When LiNbO3-type lead nickelate is calculated with HSE06, the theoretical band gap is 1.20 eV.

When tetragonal Ba$_4$O$_8$Se$_2$Zr$_3$ (space group I4/mmm) is calculated with HSE06, the theoretical band gap is 2.50 eV.

When rhombohedral Na$_2$Pb$_2$Se$_2$Te (space group R3m) is calculated with HSE06 with spin-orbit coupling, the theoretical band gap is 1.01 eV.

We ran HSE06 on Ca3TeO6 (space group R-3) and found that its theoretical band gap is 5.01 eV.

When Na2AuAs (space group Cmcm) is calculated with r²SCAN+rVV10, the theoretical band gap is 0.45 eV.

We ran HSE06 on tetragonal BeCdS$_2$ (space group P4$_1$2$_1$2) and found that its theoretical band gap is 3.57 eV.

We ran HSE06 on CaMg2As2 (space group P-3m1) and found that its theoretical band gap is 1.91 eV.

We ran r²SCANh on orthorhombic CdSe$_2$ (space group Pbca) and found that its theoretical band gap is 1.27 eV.

We ran HSE06 on Li3Sb(OH)6Cl2 (space group P63mc) and found that its theoretical band gap is 4.86 eV.

When triclinic AsBC$_{39}$Si$_{39}$ (space group P1) is calculated with HSE06, the theoretical band gap is 2.93 eV.

We ran r2SCAN on trigonal AlB$_{26}$C$_6$MgN$_{20}$Na (space group P3) and found that its theoretical band gap is 0.23 eV.

When K2Sc6Se6S3 (space group P2/m) is calculated with r2SCAN, the theoretical band gap is 0.00 eV.

We ran an optimally tuned hybrid on monoclinic C$_{39}$Si$_{41}$ (space group Cm) and found that its theoretical band gap is 3.09 eV.

We ran HSE06 on monoclinic Br$_2$H$_4$O$_4$Pb$_{12}$S$_{15}$Sr$_6$ (space group Cm) and found that its theoretical band gap is 1.47 eV.

When Sc2Zr3GeS10 (space group C2/m) is calculated with r2SCAN, the theoretical band gap is 1.28 eV.

We ran HSE06 on trigonal LaLi$_3$N$_2$ (space group P-3m1) and found that its theoretical band gap is 2.32 eV.